{"compound": "Li4OBr2", "space_group": "I4/mmm", "system": "(100) facet, t_film = 7.8 Å", "method": "hybrid DFT (HSE06)", "E_vac − E_VBM [eV]": 6.8}